GGA-PBEsol predicts that ordered Hg0.2Zn0.8Te (Imm2, #44) has a directionally averaged hole effective mass (harmonic mean) of 0.151 mₑ, a shear modulus (VRH average) of 21.68 GPa, an E_VRH of 56.58 GPa, a Poisson's ratio (Hill) of 0.305 and a polycrystalline longitudinal sound velocity of 3.507 km s⁻¹.
PBEsol+U predicts that ZnTaVO6 (Cm) has a directionally averaged hole effective mass (harmonic mean) of 1.664 mₑ.
r²SCAN gives Al1 Bi2 La1 O6 (R3, #146) (remark: doubtful) a directionally averaged hole effective mass (harmonic mean) of 2.434 mₑ.
SCAN+rVV10 gives Ag2 Au1 Se4 V1 (P-42m, #111) a directionally averaged hole effective mass (harmonic mean) of 0.482 mₑ.
LDA gives a nanosheet of S2 Zr1 (R-3m, #166) (1L nanosheet) a directionally averaged hole effective mass (harmonic mean) of 0.233 mₑ.
mBJ predicts that Zn4As5P3 (P1) (remark: doubtful) has a directionally averaged hole effective mass (harmonic mean) of 0.694 mₑ.
rVV10 predicts that a nanosheet of ordered HfS1.5Se0.5 (Pm, #6) (3-layer stack) (remark: doubtful: two programs disagree under rVV10) has a directionally averaged hole effective mass (harmonic mean) of 0.229 mₑ.
LDA predicts that Be1 Cl6 Sb1 Tl1 (P3, #143) has a directionally averaged hole effective mass (harmonic mean) of 4.711 mₑ.
mBJ gives Ag1 Cu2 Sc3 Se6 (P-31m, #162) a directionally averaged hole effective mass (harmonic mean) of 0.379 mₑ.
LDA gives Ca2AgGaSe4 (I-42m) a directionally averaged hole effective mass (harmonic mean) of 2.037 mₑ.
rev-vdW-DF2 gives Pb6 S1 Se2 Te3 (Pmm2, #25) (remark: doubtful: the gap is so narrow that the bands may be inverted) a directionally averaged hole effective mass (harmonic mean) of 0.111 mₑ.
vdW-DF-cx predicts that Cd1 Pb2 S1 Te2 (P-3m1, #164) has a directionally averaged hole effective mass (harmonic mean) of 0.554 mₑ.
TASK predicts that As1 Cu1 Na1 Rb1 (P21/m, #11) has a directionally averaged hole effective mass (harmonic mean) of 0.604 mₑ.
HLE16 predicts that Li3CuCl4 (R3m) has a directionally averaged hole effective mass (harmonic mean) of 2.593 mₑ.
rev-vdW-DF2 gives Al3GaTe2Se2 (Cm) a directionally averaged hole effective mass (harmonic mean) of 0.240 mₑ.
r²SCAN predicts that In6 S12 Se1 Te2 (I4/m, #87) has a directionally averaged hole effective mass (harmonic mean) of 1.772 mₑ and an In2TeS4–In2SeS4 mixing energy (I4/m endmembers as reference) of 2.975 meV/atom.
r2SCAN+D3(BJ) gives NaLi3N12 (C2/m) a directionally averaged hole effective mass (harmonic mean) of 1.954 mₑ.
LDA gives Br6 Ca2 Pb1 (P-31m, #162) (remark: doubtful) a directionally averaged hole effective mass (harmonic mean) of 0.752 mₑ.
r2SCAN+D4 predicts that Fr2Te3 (Cmc21) (remark: doubtful) has a directionally averaged hole effective mass (harmonic mean) of 1.289 mₑ.
GGA-PBEsol gives Ag4ZnCdSi2S4Se4 (P1) a directionally averaged hole effective mass (harmonic mean) of 0.921 mₑ and an Ag2ZnSiS2Se2–Ag2CdSiS2Se2 mixing energy (C2 endmembers as reference) of 3.834 meV/atom.
r²SCAN predicts that In2MnTeO8 (Cmmm) (remark: doubtful) has a directionally averaged hole effective mass (harmonic mean) of 4.407 mₑ.
HISS gives ordered In0.5Ga0.5S (C2/c, #15) (remark: doubtful) a directionally averaged hole effective mass (harmonic mean) of 0.331 mₑ.
LDA+U predicts that Cl2 O2 U1 (R-3m, #166) has a directionally averaged hole effective mass (harmonic mean) of 2.614 mₑ.
rVV10 gives a nanosheet of Cl1 Rh1 Te1 (C2/m, #12) (3-layer stack) a directionally averaged hole effective mass (harmonic mean) of 2.258 mₑ.